Zr2S in P63/mmc, No. 194, at 5 GPa
functional: GGA-PBEsol
volume: 19.0 Å³ per atom